Simulation summary

When the Hf_Al-V_N complex in wurtzite aluminium nitride (net spin 0 μB at charge +2 and 1 μB at charge +1) is calculated with r²SCAN (remark: the pair isn't bound at some charges; this method missed its lab check), the (2+/+) CTL above the VBM is 2.25 eV and the (2+/+) CTL below the CBM is 2.66 eV.
When N_O in hafnium(IV) oxide (HfO₂) in #29 (on the O site with 4 Hf neighbours at a mean 2.18 Å, net spin 0 μB at charge +5 and 1 μB at charge +4, in a metastable form at charge +5) is calculated with HSE (remark: it has rearranged away from the named sites; one charge is never the lowest (negative U); an unsure charge correction; a lower structure may be missing; the host itself traps this carrier about as well), the (5+/4+) CTL above the VBM is 0.21 eV and the (5+/4+) CTL below the CBM is 5.88 eV.
We ran HISS on Ru_Ti in antiferrodistortive strontium titanium trioxide (net spin 2 μB at charge 0 and 1 μB at charge -1) (remark: depends on the cell's size; may include a distortion of the host itself; this method missed its lab check) and found that its (0/−) CTL above the VBM is 2.73 eV and its (0/−) CTL below the CBM is 1.33 eV.
We ran HSE on the Be_Si-Ti_Si complex in 4H-carborundum in #186 (on the hexagonal site of Si and the quasi-cubic site of Si, net spin 1 μB at charge -1 and 0 μB at charge -2) and found that its (−/2−) CTL above the VBM is 1.04 eV and its (−/2−) CTL below the CBM is 2.10 eV.
We ran r²SCAN on Zn_Al in α-aluminum(III) oxide in #167 (net spin 2 μB at charge +1 and 1 μB at charge 0) (remark: this method missed its lab check) and found that its (+/0) CTL above the VBM is 0.24 eV and its (+/0) CTL below the CBM is 6.91 eV.
When Zn on Ga's site next to a vacancy of Ga in zinc-blende GaAs in F-43m (net spin 2 μB at charge 0 and 1 μB at charge -1) is calculated with r²SCAN (remark: the same atoms are lower as another defect; it has rearranged away from the named sites; the spin is unsure; this method missed its lab check), the (0/−) CTL above the VBM is 0.19 eV and the (0/−) CTL below the CBM is 0.77 eV.
When a pair of substitutional N atoms on adjacent top and bottom Se sites in freestanding monolayer 2H-MoSe₂ is calculated with dielectric-dependent range-separated hybrid r2SCAN (remark: such values missed their lab check), the (0/−) CTL above the VBM is 1.82 eV, the (0/−) CTL below the CBM is 0.61 eV, the (0/-1) charge transition level relative to the vacuum level is -4.16 eV, the (−/2−) CTL above the VBM is 2.00 eV, the (−/2−) CTL below the CBM is 0.43 eV and the (-1/-2) charge transition level relative to the vacuum level is -3.98 eV.
When Ni on Y's site in cubic Y2O3 in Ia-3 (on the Y site with 6 O neighbours at a mean 2.28 Å, net spin 0 μB at charge +1 and 1 μB at charge 0) is calculated with HSE, the (+/0) CTL above the VBM is 1.05 eV and the (+/0) CTL below the CBM is 4.61 eV.
When Au on Si's site next to interstitial F in diamond cubic Si in Fd-3m (in its lowest form at each charge) is calculated with DD-r2SCAN (remark: the spin is unsure), the (+/0) CTL above the VBM is 0.34 eV, the dε(+1/0)/dP, referenced to the VBM is 7 meV/GPa and the pressure coefficient of EC − ε(+1/0) is -24 meV/GPa.
We ran DD-RSH-CAM on H on N's site in Si2CN4 in Aea2 (on the 8b site with 1 C neighbours at a mean 1.21 Å) (remark: a charge may not be stable; the carriers may be the host's own) and found that its (2−/3−) CTL above the VBM is 7.14 eV, its (2−/3−) CTL below the CBM is 0.32 eV, its (3−/4−) CTL above the VBM is 7.16 eV and its (3−/4−) CTL below the CBM is 0.30 eV.
When germanium interstitial in amorphous TiO₂ (mean over cells' lowest sites) is calculated with r2SCAN+rVV10 on r2SCAN geometries (remark: not checked against measurements; a learned potential made the glass; a charge between them is left out, as it didn't stay on the guest), the (4+/2+) CTL above the VBM is 2.37 eV.
We ran r²SCAN on Cu on La's site in hexagonal La2O3 in P-3m1 (net spin 1 μB at charge +1 and 0 μB at charge 0) (remark: it has rearranged away from the named sites; the same atoms are lower as another defect; the host itself traps this carrier about as well; this method missed its lab check) and found that its (+/0) CTL above the VBM is 0.05 eV and its (+/0) CTL below the CBM is 4.17 eV.